| formula | space group | functional | result |
|---|---|---|---|
| RuZn3 | Pm-3m | r²SCAN | nearest-neighbour bond length d(Ru–Zn) 2.66 angstrom |
| BaSrAl2Si2 | P-3m1 | r²SCAN | nearest-neighbour bond length d(Al–Si) 2.47 angstrom; nearest-neighbour bond length d(Sr–Si) 3.41 angstrom; nearest-neighbour bond length d(Ba–Al) 3.56 angstrom |
| C6H11BrO2 | P21/c | r²SCAN+rVV10 | nearest-neighbour bond length d(H–O) 1.01 angstrom; nearest-neighbour bond length d(C–H) 1.09 angstrom; nearest-neighbour bond length d(C–O) 1.23 angstrom; nearest-neighbour bond length d(C–Br) 1.98 angstrom |
| Ca4MgIn | C2/m | r²SCAN | nearest-neighbour bond length d(Ca–In) 3.31 angstrom; nearest-neighbour bond length d(Ca–Mg) 3.37 angstrom |
| Ag2Au3Ge | Cmmm | r²SCAN | nearest-neighbour bond length d(Au–Ge) 2.72 angstrom; nearest-neighbour bond length d(Ag–Au) 2.85 angstrom |
| Ca3RhN3 | P63/m | r²SCAN | nearest-neighbour bond length d(Rh–N) 1.90 angstrom; nearest-neighbour bond length d(Ca–N) 2.44 angstrom |
| Nd3O7P | C2/m | r²SCAN | nearest-neighbour bond length d(P–O) 1.53 angstrom; nearest-neighbour bond length d(Nd–O) 2.30 angstrom |
| P2ScTi2Zr | I4mm | r²SCAN | NN Ti–Ti separation 2.62 angstrom; nearest-neighbour bond length d(Ti–P) 2.63 angstrom; nearest-neighbour bond length d(Sc–P) 2.72 angstrom; nearest-neighbour bond length d(Zr–P) 2.72 angstrom |
| Au3Mn2Pd4 | C2/m | r²SCAN | nearest-neighbour bond length d(Mn–Pd) 2.75 angstrom; nearest-neighbour bond length d(Pd–Au) 2.77 angstrom |
| CsF4NbNiO2 | C2 | r²SCAN+U | nearest-neighbour bond length d(Nb–O) 1.78 angstrom; nearest-neighbour bond length d(Ni–F) 1.99 angstrom; nearest-neighbour bond length d(Ni–O) 1.99 angstrom; nearest-neighbour bond length d(Nb–F) 2.00 angstrom; nearest-neighbour bond length d(Cs–F) 3.11 angstrom |
| Ir3Si5Y2 | Ibam | r²SCAN | nearest-neighbour bond length d(Ir–Si) 2.33 angstrom; nearest-neighbour bond length d(Y–Si) 2.94 angstrom |
| AuBa3P | P21/m | r²SCAN+rVV10 | nearest-neighbour bond length d(Ba–P) 3.09 angstrom; nearest-neighbour bond length d(Ba–Au) 3.25 angstrom |
| Au5LaSi2 | Immm | r²SCAN | nearest-neighbour bond length d(Au–Si) 2.40 angstrom; nearest-neighbour bond length d(La–Si) 3.34 angstrom |
| HfSn6Ta6 | P6/mmm | r²SCAN | NN Ta–Ta separation 2.85 angstrom; nearest-neighbour bond length d(Ta–Sn) 2.88 angstrom; nearest-neighbour bond length d(Hf–Sn) 3.09 angstrom |
| GeIrSi2Sr | I4mm | r²SCAN | nearest-neighbour bond length d(Ir–Si) 2.38 angstrom; nearest-neighbour bond length d(Ir–Ge) 2.48 angstrom; nearest-neighbour bond length d(Sr–Ge) 3.18 angstrom |
| AsO4Ta | P-1 | r²SCAN | nearest-neighbour bond length d(As–O) 1.75 angstrom; nearest-neighbour bond length d(Ta–O) 1.84 angstrom |
| BaIn2Sn | P21/m | r²SCAN | NN In–In separation 2.83 angstrom; nearest-neighbour bond length d(In–Sn) 2.89 angstrom; nearest-neighbour bond length d(Ba–In) 3.57 angstrom |
| F8Hg2PdTl | P-1 | r²SCAN | nearest-neighbour bond length d(Pd–F) 1.95 angstrom; nearest-neighbour bond length d(Hg–F) 2.04 angstrom; nearest-neighbour bond length d(Tl–F) 2.72 angstrom |
| C10H9NO5S | P-1 | r²SCAN+rVV10 | nearest-neighbour bond length d(C–H) 1.08 angstrom; nearest-neighbour bond length d(C–O) 1.20 angstrom; NN C–C separation 1.38 angstrom; nearest-neighbour bond length d(C–N) 1.39 angstrom; nearest-neighbour bond length d(O–S) 1.44 angstrom |
| CSe3V3 | P21/m | r²SCAN | nearest-neighbour bond length d(V–C) 1.96 angstrom; nearest-neighbour bond length d(V–Se) 2.44 angstrom |
| CeBe13 | Fm-3c | r²SCAN | NN Be–Be separation 2.15 angstrom; nearest-neighbour bond length d(Ce–Be) 3.03 angstrom |
| F6MgPu | C2/m | r²SCAN+U | nearest-neighbour bond length d(Mg–F) 1.98 angstrom; nearest-neighbour bond length d(Pu–F) 2.16 angstrom |
| BrCl2HK4 | P2/m | r²SCAN+rVV10 | nearest-neighbour bond length d(K–H) 3.03 angstrom; nearest-neighbour bond length d(K–Cl) 3.07 angstrom; nearest-neighbour bond length d(K–Br) 3.17 angstrom |
| Co2Hf3Zn3 | P-62m | r²SCAN | nearest-neighbour bond length d(Hf–Co) 2.59 angstrom; NN Zn–Zn separation 2.69 angstrom |
| Ba2Cl8KMn | P-1 | r²SCAN+U+rVV10 | nearest-neighbour bond length d(Mn–Cl) 2.29 angstrom; nearest-neighbour bond length d(Ba–Cl) 2.98 angstrom; nearest-neighbour bond length d(K–Cl) 3.03 angstrom |
| Cs2CeCu3F12 | R-3m | r²SCAN+U | nearest-neighbour bond length d(Cu–F) 1.90 angstrom; nearest-neighbour bond length d(Ce–F) 2.17 angstrom; nearest-neighbour bond length d(Cs–F) 3.24 angstrom |
| Ni2YbZn3 | P6/mmm | r²SCAN | nearest-neighbour bond length d(Ni–Zn) 2.47 angstrom; nearest-neighbour bond length d(Yb–Ni) 2.97 angstrom |
| IrNb3Ru2 | Cmmm | r²SCAN | nearest-neighbour bond length d(Nb–Ru) 2.73 angstrom; nearest-neighbour bond length d(Nb–Ir) 2.78 angstrom |
| CrLa3O12Ti3 | P1 | r²SCAN+U | nearest-neighbour bond length d(Ti–O) 1.81 angstrom; nearest-neighbour bond length d(Cr–O) 1.96 angstrom; nearest-neighbour bond length d(La–O) 2.43 angstrom |
| MgPd5Y2Zn2 | P4/mbm | r²SCAN | nearest-neighbour bond length d(Pd–Zn) 2.50 angstrom; nearest-neighbour bond length d(Y–Zn) 2.77 angstrom; nearest-neighbour bond length d(Mg–Pd) 2.82 angstrom |
| C8H18Cl3FeN2O6 | C2 | r²SCAN+U+rVV10 | nearest-neighbour bond length d(H–O) 0.98 angstrom; nearest-neighbour bond length d(N–H) 1.04 angstrom; nearest-neighbour bond length d(H–C) 1.08 angstrom; nearest-neighbour bond length d(C–O) 1.23 angstrom; nearest-neighbour bond length d(H–Cl) 2.02 angstrom; nearest-neighbour bond length d(Fe–O) 2.03 angstrom |
| Co3Fe2Pt2 | C2/m | r²SCAN | nearest-neighbour bond length d(Fe–Co) 2.52 angstrom; NN Co–Co separation 2.53 angstrom; nearest-neighbour bond length d(Fe–Pt) 2.55 angstrom |